- a free-standing (100) film of 6 cation layers cut from polar orthorhombic (Pca21) ZrO2, polar axis c, with 1 HF taken up on each face per 26 Å² cell: LDA on r2SCAN+rVV10 geometries (remark: not checked against measurements; the bare film is only metastable) ΔE per adsorbed HF with respect to the clean film (negative when adsorption is favored) -2.717 eV
- a free-standing (010) film of 6 cation layers cut from polar orthorhombic (Pca21) Hf0.5Zr0.5O2, polar axis c, Hf and Zr in alternate planes, with 1 HCl taken up on each face per 27 Å² cell: one-shot HSE06 on r2SCAN+rVV10 orbitals and geometries (remark: not checked against measurements; the bare film is only metastable) ΔE per adsorbed HCl with respect to the clean film (negative when adsorption is favored) -1.885 eV
- freestanding (111)-oriented HfO2 thin film 5 cation layers thick, cut from the ferroelectric orthorhombic Pca2_1 phase, polar axis c, with 1 × (O²⁻ added on the positive face and O²⁻ taken off on the negative face) per 45 Å² cell: r2SCAN+rVV10 (remark: not checked against measurements; includes the effect of the field from its faces' net charge) reaction energy ΔEr for placing charges on the bare slab's two surfaces (per pair, exothermic if negative) -0.005 eV